We ran DFT (r2SCAN) on CuAl3As2Se2 in P-4m2 and found that its maximum thickness-shear electromechanical coupling coefficient k² is 0.0 %, its largest effective e31 of a substrate-clamped film is 0.01 C m⁻² and its maximum energy harvesting figure of merit is 0 GPa.

We ran r2SCAN + SOC on ZnIn2Te4 in I-4, No. 82 and found that its intrinsic electrical conductivity in the a direction divided by the relaxation time at 600 K is 5.8e-05 ×10¹⁸ per Ω m s, its intrinsic electrical conductivity in the a direction divided by the relaxation time at 900 K is 0.0052 ×10¹⁸ per Ω m s, its σcc/τ at zero doping and T = 600 K is 4.2e-05 ×10¹⁸ per Ω m s and its σcc/τ at zero doping and T = 900 K is 0.0035 ×10¹⁸ per Ω m s.

We ran HSE06 + SOC on CB electrons in Bi2Se2S in R-3m, No. 166 and found that its maximum S²σ/τ at 300 K is 1.6 ×10¹⁰ W/(m K² s), its maximum S²σ/τ at 600 K is 5.6 ×10¹⁰ W/(m K² s) and its maximum S²σ/τ at 900 K is 11 ×10¹⁰ W/(m K² s).

We ran DFT (r2SCAN) on SrRh2P2 in I4/mmm and found that its Eliashberg coupling constant λ is 0.59, its share of the total EPC constant due to the three lowest-frequency phonon branches is 41 %, its superconducting Tc is 2.3 K, its Tc^aniso is 2.8 K, its critical temperature Tc estimated with McMillan's equation is 2.7 K and its Allen–Dynes Tc is 2.8 K.

We ran r2SCAN+rVV10 on In2Te3 in Imm2, No. 44 (temperature: 600 K) and found that its frequency below which phonons contribute 50% of κL is 31 cm^-1 and its frequency below which phonons contribute 90% of κL is 60 cm^-1.

When Hf3O3N2 in Cm, No. 8 is calculated with DFT (r2SCAN), the powder SHG coefficient is 3.41 pm/V, the d_max for E(2ω) ∥ E(ω) is 5.88 pm/V and the Miller's delta is 0.052 pm/V.

We ran r2SCAN + SOC on electrons in RbBiSiS4 in P21/c and found that its thermopower S with 1e+18 carriers/cm³ at 300 K is -553 μV/K, its thermopower S with 1e+19 carriers/cm³ at 300 K is -356 μV/K, its thermopower S with 1e+20 carriers/cm³ at 300 K is -166 μV/K and its thermopower S with 1e+21 carriers/cm³ at 300 K is -28 μV/K.

We ran HSE06 + SOC on CB electrons in CsK2PdF5 in P4/mbm, No. 127 (remark: The electrons are so heavy that they may hop rather than move in bands, which the calculation assumes) and found that its thermopower S with 1e+18 carriers/cm³ at 600 K is -810 μV/K, its thermopower S with 1e+19 carriers/cm³ at 600 K is -611 μV/K, its thermopower S with 1e+20 carriers/cm³ at 600 K is -412 μV/K and its thermopower S with 1e+21 carriers/cm³ at 600 K is -207 μV/K.

We ran DFT (r2SCAN) on Sr3CdPtO6 in R-3c, No. 167 (temperature: 300 K) and found that its percentage ratio of third-order to harmonic forces under classical thermal sampling is 16, its percentage share of four-phonon interactions in the scattering of heat-conducting phonons is 5 and its wave-like tunneling share of κL in percent is 9.

When IrSbP in P21/c, No. 14 (temperature: 600 K) is calculated with DFT (r2SCAN), the percentage ratio of third-order to harmonic forces under classical thermal sampling is 17, the percentage share of four-phonon interactions in the scattering of heat-conducting phonons is 5 and the wave-like tunneling share of κL in percent is 1.

We ran DFT (r2SCAN) on Al4SiO8 in C2/m, No. 12 (temperature: 300 K) and found that its κ_lat (a axis) is 17 W m-1 K-1, its lattice contribution to the b-axis thermal conductivity is 41 W m-1 K-1 and its c-axis lattice thermal conductivity is 23 W m-1 K-1.

We ran r2SCAN+U on Sr4MnTaO8 in Cmmm, No. 65 and found that its E above hull is 0.0 meV atom⁻¹, its volumetric mass density is 5.97 g cm⁻³ and its DFT+SOC formation energy is -3.096 eV per atom.

We ran DFT (PBEsol) on Ca4Pd5P5 in Cmcm, No. 63 and found that its rms Fermi velocity √⟨v_F²⟩ is 0.44 ×10⁶ m/s, its Allen–Dynes logarithmically averaged phonon energy is 17 meV, its ħω̄_2 is 22 meV, its product λ⟨ω²⟩ of electron-phonon coupling strength and mean-square phonon energy is 180 meV², its phonon energy at which the cumulative electron-phonon coupling λ(ω) reaches half its total is 17 meV and its energy of the highest-frequency phonon mode is 52 meV.

We ran DFT (r2SCAN) on Y2Zn17 in R-3m, No. 166 and found that its rms vibrational amplitude of yttrium in the c direction at 298 K is 0.079 Å, its √⟨u_⊥c²⟩ of Y at 298 K is 0.078 Å, its rms vibrational amplitude of zinc in the c direction at 298 K is 0.090 Å and its √⟨u_⊥c²⟩ of Zn at 298 K is 0.097 Å.

We ran r2SCAN+rVV10 on Ba2H2Se in P-3m1, No. 164 (temperature: 300 K) and found that its phonon frequency below which 50% of the heat is carried for a grain size of 100 nm is 60 cm^-1 and its phonon frequency below which 90% of the heat is carried for a grain size of 100 nm is 96 cm^-1.

When electrons in Sr3GeO5 in P4/ncc is calculated with HSE06 + SOC, the thermopower S with 1e+18 carriers/cm³ at 600 K is -464 μV/K, the thermopower S with 1e+19 carriers/cm³ at 600 K is -270 μV/K and the thermopower S with 1e+20 carriers/cm³ at 600 K is -104 μV/K.